First-principles data

Q: What does PBE+D3(BJ) give for Bi2SeTe2 [R-3m]?
A: The ρ_calc is 7.875 g/cm³, the average nearest-neighbour interatomic distance is 3.058 angstrom, the lattice constant a is 4.298 angstrom, the c is 29.73 angstrom and the mean distance between the bismuth site and the 6 closest atoms is 3.068 angstrom.
In the lab, it shows a density of 8.08 g/cm³ (kawazulite, calculated from X-ray cell) and a = 4.28, c = 29.86 Å (tetradymite type, hexagonal axes).

Q: What does DFT (PBEsol) give for Cd2Zn2Se2TeS [P3]?
A: The ρ_calc is 5.478 g/cm³, the average nearest-neighbour interatomic distance is 2.473 angstrom, the lattice constant a is 7.179 angstrom and the c is 13.72 angstrom.

Task: estimate the DFT (PBEsol) result for cubic PtCd₂ [Fm3̄m, #225] (remark: doubtful).
Answer: ρ_calc 10.94 g/cm³

Task: estimate the DFT (PBE) result for zinc-blende AlAs [F-43m] (+1.2% uniaxial strain along [001]).
Answer: ρ_calc 3.578 g/cm³, average nearest-neighbour interatomic distance 2.486 angstrom, minimum distance from As to its nearest neighbors 2.486 angstrom, longest As bond length in the first coordination shell 2.486 angstrom and average Poisson strain -0.377 %
Measurements on unstrained AlAs (cubic, F-43m) find a density of 3.76 g/cm³ (300 K).